DFT results

When wurtzite AlN with Dy on 16.7% of the cation sites (stress-free, one quasi-random Al40Dy8N48 cell, single domain) is calculated with DFT-r2SCAN (remark: not checked against measurements), the elastic constant C11 is 317 GPa, the elastic constant C12 is 135 GPa, the elastic constant C13 is 116 GPa, the elastic constant C33 is 296 GPa and the elastic constant C44 is 96 GPa.
We ran DFT (LDA) on Ca-Si co-doped wurtzite AlN with 8.33% Ca and 8.33% Si on the cation sites (film orientation (0001), +2% biaxial strain, single quasi-random Al40Ca4Si4N48 supercell, mono-domain) (remark: not checked against measurements) and found that its elastic constant C11 is 317 GPa, its elastic constant C12 is 113 GPa, its elastic constant C13 is 113 GPa, its elastic constant C33 is 271 GPa and its elastic constant C44 is 108 GPa.
When Sr-Ti co-doped wurtzite AlN with 12.5% Sr and 12.5% Ti on the cation sites (stress-free, Al36Sr6Ti6N48 SQS supercell, one configuration, monodomain) is calculated with DFT (LDA) (remark: not checked against measurements), the elastic constant C11 is 285 GPa, the elastic constant C12 is 136 GPa, the elastic constant C13 is 113 GPa, the elastic constant C33 is 271 GPa and the elastic constant C44 is 81 GPa.
When wurtzite AlN with Li on 16.7% of the cation sites and P on 16.7% of the cation sites (stress-free, one quasi-random Al32Li8P8N48 cell, single domain) is calculated with DFT-r2SCAN (remark: not checked against measurements), the elastic constant C11 is 303 GPa, the elastic constant C12 is 97 GPa, the elastic constant C13 is 87 GPa, the elastic constant C33 is 262 GPa and the elastic constant C44 is 97 GPa.
We ran DFT-r2SCAN on polar Pca21 HfO2 containing 12.5 Y atoms per 100 cation sites and 3.12 compensating vacancies per 100 O sites (dopants successively filling adjacent cation sheets normal to [001]) (σ = 0, Hf28Y4O62 simulation cell, monodomain, direction 1 = longest axis, direction 3 = +P defined from the fluorite structure) (remark: not checked against measurements; a more distorted form of the stress-free polar phase is lower) and found that its elastic constant C11 is 357 GPa, its elastic constant C22 is 389 GPa, its elastic constant C33 is 389 GPa, its elastic constant C23 is 131 GPa, its elastic constant C13 is 108 GPa and its elastic constant C12 is 142 GPa.
When polar orthorhombic (Pca21) ZrO2 with Ge on 9.38% of the cation sites (unstressed, one Zr29Ge3O64 special quasi-random structure, single-domain, long axis labelled 1, positive 3 along the polarization relative to the fluorite parent phase) is calculated with r2SCAN+rVV10 (remark: not checked against measurements; the polar phase is strongly distorted), the elastic constant C11 is 287 GPa, the elastic constant C22 is 372 GPa, the elastic constant C33 is 387 GPa, the elastic constant C23 is 136 GPa, the elastic constant C13 is 100 GPa and the elastic constant C12 is 121 GPa.
We ran DFT-PBEsol on Gd-substituted wurtzite Al0.75Sc0.25N (16.7% cation-site substitution) (stress-free, Al28Sc12Gd8N48 SQS supercell, one configuration, monodomain) (remark: not checked against measurements) and found that its elastic constant C11 is 246 GPa, its elastic constant C12 is 137 GPa, its elastic constant C13 is 124 GPa, its elastic constant C33 is 182 GPa and its elastic constant C44 is 80 GPa.
We ran DFT (LDA) on In-substituted wurtzite Al0.75Sc0.25N (16.7% cation-site substitution) (stress-free, Al28Sc12In8N48 SQS supercell, one configuration, monodomain) (remark: not checked against measurements) and found that its elastic constant C11 is 296 GPa, its elastic constant C12 is 144 GPa, its elastic constant C13 is 128 GPa, its elastic constant C33 is 237 GPa and its elastic constant C44 is 85 GPa.
When polar Pca2₁ HfO2 containing Al on 12.5% of cation sites together with compensating O-site vacancies on 3.12% of O sites ((001) layer strained biaxially by 0%, random alloy modelled by a single Hf28Al4O62 SQS, no domain walls, long axis as 1 and polarization direction as 3, fluorite taken as the nonpolar reference) is calculated with r2SCAN+rVV10 (remark: not checked against measurements; a more distorted form of the stress-free polar phase is lower), the elastic constant C11 is 264 GPa, the elastic constant C22 is 368 GPa, the elastic constant C33 is 347 GPa, the elastic constant C23 is 115 GPa, the elastic constant C13 is 60 GPa and the elastic constant C12 is 105 GPa.
We ran DFT-r2SCAN on Gd-substituted wurtzite Al0.67Sc0.33N (12.5% cation-site substitution) (stress-free, Al26Sc16Gd6N48 SQS supercell, one configuration, monodomain) (remark: not checked against measurements) and found that its elastic constant C11 is 258 GPa, its elastic constant C12 is 142 GPa, its elastic constant C13 is 125 GPa, its elastic constant C33 is 193 GPa and its elastic constant C44 is 92 GPa.
We ran DFT-r2SCAN on wurtzite AlN with In on 8.33% of the cation sites and Lu on 8.33% of the cation sites (stress-free, one quasi-random Al40In4Lu4N48 cell, single domain) (remark: not checked against measurements) and found that its elastic constant C11 is 348 GPa, its elastic constant C12 is 136 GPa, its elastic constant C13 is 111 GPa, its elastic constant C33 is 328 GPa and its elastic constant C44 is 103 GPa.
When Pca2_1 ZrO2:(Gd,Si) with 12.5% Gd and 6.25% Si on the cation sublattice and 3.12% charge-compensating V_O on the O sublattice (unstressed, one Zr26Gd4Si2O62 special quasi-random structure, single-domain, long axis labelled 1, positive 3 along the polarization relative to the fluorite parent phase) is calculated with DFT-PBEsol (remark: not checked against measurements; the polar phase is strongly distorted), the elastic constant C11 is 279 GPa, the elastic constant C22 is 342 GPa, the elastic constant C33 is 329 GPa, the elastic constant C23 is 116 GPa, the elastic constant C13 is 101 GPa and the elastic constant C12 is 118 GPa.
We ran DFT-HSE06 on Li-Ta co-doped wurtzite GaN with 12.5% Li and 12.5% Ta on the cation sites (stress-free, Ga36Li6Ta6N48 SQS supercell, one configuration, monodomain) (remark: not checked against measurements) and found that its elastic constant C11 is 281 GPa, its elastic constant C12 is 124 GPa, its elastic constant C13 is 87 GPa, its elastic constant C33 is 213 GPa and its elastic constant C44 is 84 GPa.
When Gd-substituted wurtzite Al0.75Sc0.25N (8.33% cation-site substitution) (stress-free, Al32Sc12Gd4N48 SQS supercell, one configuration, monodomain) is calculated with DFT-HSE06 (remark: not checked against measurements), the elastic constant C11 is 291 GPa, the elastic constant C12 is 145 GPa, the elastic constant C13 is 126 GPa, the elastic constant C33 is 226 GPa and the elastic constant C44 is 95 GPa.
We ran DFT-r2SCAN on wurtzite GaN doped with Si (6.25% of cation sites), charge-compensated by cation vacancies (2.08% of cation sites) (stress-free, Ga44Si3N48 SQS supercell, one configuration, monodomain) (remark: not checked against measurements) and found that its elastic constant C11 is 354 GPa, its elastic constant C12 is 128 GPa, its elastic constant C13 is 92 GPa, its elastic constant C33 is 390 GPa and its elastic constant C44 is 96 GPa.
We ran DFT-HSE06 on wurtzite GaN with Lu on 25% of the cation sites (stress-free, one quasi-random Ga36Lu12N48 cell, single domain) (remark: not checked against measurements) and found that its elastic constant C11 is 282 GPa, its elastic constant C12 is 131 GPa, its elastic constant C13 is 115 GPa, its elastic constant C33 is 258 GPa and its elastic constant C44 is 79 GPa.
We ran DFT-r2SCAN on wurtzite Al0.83Sc0.17N with Ga on 33.3% of the cation sites (stress-free, one quasi-random Al24Ga16Sc8N48 cell, single domain) (remark: not checked against measurements) and found that its elastic constant C11 is 336 GPa, its elastic constant C12 is 139 GPa, its elastic constant C13 is 117 GPa, its elastic constant C33 is 306 GPa and its elastic constant C44 is 98 GPa.
We ran DFT-PBEsol on Pca2_1 HfO2:(Al,Si) with 12.5% Al and 6.25% Si on the cation sublattice and 3.12% charge-compensating V_O on the O sublattice (unstressed, one Hf26Al4Si2O62 special quasi-random structure, single-domain, long axis labelled 1, positive 3 along the polarization relative to the fluorite parent phase) (remark: not checked against measurements) and found that its elastic constant C11 is 282 GPa, its elastic constant C22 is 336 GPa, its elastic constant C33 is 332 GPa, its elastic constant C23 is 115 GPa, its elastic constant C13 is 101 GPa and its elastic constant C12 is 129 GPa.
When polar Pca2₁ ZrO2 containing Tb on 6.25% of cation sites together with compensating O-site vacancies on 1.56% of O sites (unstressed, one Zr30Tb2O63 special quasi-random structure, single-domain, long axis labelled 1, positive 3 along the polarization relative to the fluorite parent phase) is calculated with r2SCAN+rVV10 (remark: not checked against measurements), the elastic constant C11 is 356 GPa, the elastic constant C22 is 379 GPa, the elastic constant C33 is 381 GPa, the elastic constant C23 is 132 GPa, the elastic constant C13 is 117 GPa and the elastic constant C12 is 148 GPa.
We ran DFT (LDA) on polar orthorhombic (Pca21) Hf0.5Zr0.5O2 with Gd on 12.5% of the cation sites and compensating vacancies on 3.12% of the O sites (stress-free, one quasi-random Hf14Zr14Gd4O62 cell, single domain, axis 1 the long one and 3 along the polarization as counted from fluorite) (remark: not checked against measurements) and found that its elastic constant C11 is 351 GPa, its elastic constant C22 is 386 GPa, its elastic constant C33 is 387 GPa, its elastic constant C23 is 141 GPa, its elastic constant C13 is 134 GPa and its elastic constant C12 is 159 GPa.
When Y-substituted wurtzite AlN (16.7% cation-site substitution) (stress-free, Al40Y8N48 SQS supercell, one configuration, monodomain) is calculated with DFT-HSE06 (remark: not checked against measurements), the elastic constant C11 is 319 GPa, the elastic constant C12 is 139 GPa, the elastic constant C13 is 119 GPa, the elastic constant C33 is 287 GPa and the elastic constant C44 is 98 GPa.
We ran r2SCAN+rVV10 on cation-deficient wurtzite Al0.75Sc0.25N with 2.08% of cation sites vacant to compensate O on 6.25% of anion sites (film orientation (0001), 0% biaxial strain, single quasi-random Al35Sc12N45O3 supercell, mono-domain) (remark: not checked against measurements) and found that its elastic constant C11 is 317 GPa, its elastic constant C12 is 145 GPa, its elastic constant C13 is 121 GPa, its elastic constant C33 is 251 GPa and its elastic constant C44 is 101 GPa.
We ran r2SCAN+rVV10 on polar orthorhombic (Pca21) HfO2 with Cr on 18.8% of the cation sites and compensating vacancies on 4.69% of the O sites (stress-free, one quasi-random Hf26Cr6O61 cell, single domain, axis 1 the long one and 3 along the polarization as counted from fluorite) (remark: not checked against measurements) and found that its elastic constant C11 is 293 GPa, its elastic constant C22 is 373 GPa, its elastic constant C33 is 356 GPa, its elastic constant C23 is 120 GPa, its elastic constant C13 is 93 GPa and its elastic constant C12 is 132 GPa.
We ran DFT-r2SCAN on Y-substituted wurtzite Al0.67Sc0.33N (8.33% cation-site substitution) (film orientation (0001), 0% biaxial strain, single quasi-random Al28Sc16Y4N48 supercell, mono-domain) (remark: not checked against measurements) and found that its elastic constant C11 is 277 GPa, its elastic constant C12 is 145 GPa, its elastic constant C13 is 129 GPa, its elastic constant C33 is 197 GPa and its elastic constant C44 is 95 GPa.